DFT results

1. SrBaZr2O6 [P4/mmm]: PET-OMat-S (machine-learned potential) relative energy vs. Amm2 ordering 2.126 meV atom⁻¹
2. Hf3SnO8 [#215]: DFT (PBEsol) (remark: doubtful: it includes the strain energy of another functional's geometry) relative energy vs. Amm2 ordering -15.07 meV atom⁻¹
3. In2Ga2P3Sb [#35], Imm2 order: DFT (PBE) (remark: doubtful: it includes the strain energy of another functional's geometry) relative energy vs. Amm2 ordering -2.425 meV atom⁻¹
4. ScInN2 [#123]: revPBE (remark: doubtful: it includes the strain energy of another functional's geometry) relative energy vs. Amm2 ordering 16.94 meV atom⁻¹
5. In3GaP4 [Amm2], C2 order: AM05 (remark: doubtful: it includes the strain energy of another functional's geometry) relative energy vs. Amm2 ordering 0.151 meV atom⁻¹
6. WMoO5 [C2/m], C2/m order with 71% unlike pairs: DFT (PBE) (remark: doubtful: it includes the strain energy of another functional's geometry) relative energy vs. Amm2 ordering -0.172 meV atom⁻¹
7. Sr2ScNbO6 [#123]: WC (remark: doubtful: it includes the strain energy of another functional's geometry) relative energy vs. Amm2 ordering 0.671 meV atom⁻¹
8. BAl3As4 [Amm2], Imm2 order: DFT (PBE) (remark: doubtful: it includes the strain energy of another functional's geometry) relative energy vs. Amm2 ordering -0.003 meV atom⁻¹